[HSE06@PBE] silver rhenium sulfide AgReS4 (I41/amd): calculated bandgap = 2.02 eV